Computed values

Formula & Space group & Case & Method & V/N [A^3/atom] \\
\hline
tetragonal VNb₂ & I4/mmm & - & DFT-PBEsol & 16.0 \\
monoclinic WGeSi & C2/m & - & DFT-PBEsol & 14.1 \\
trigonal Hf₃Si₅C₈ & P3m1 & - & DFT-r2SCAN & 12.4 \\
K2CuI & Cmcm & - & B3LYP & 43.7 \\
trigonal CsRbTeF₆ & P3 & - & DFT-PBEsol & 18.8 \\
CaGeF6 & R-3 & - & DFT-r2SCAN & 14.3 \\
tetragonal Hf₂RhAu₃ & P4mm & -0.5% axial strain in the [110] direction & DFT-HSE06 & 17.7 \\
K2ThI2Br4 & C2/m & - & PET-OMat-S+D3(BJ) (machine-learned potential) & 42.4 \\
monoclinic Ge₂BiInTe₅ & Cm & - & DFT-r2SCAN & 32.8 \\
orthorhombic Nb₅Cu & Cmmm & - & DFT-HSE06 & 16.9 \\
Ca2Si & Fm-3m & +3% uniaxial strain along [001] & DFT-PBEsol & 30.3 \\
KGeSb & P3m1 & - & MACE-MPA-0 (machine-learned potential) & 32.1 \\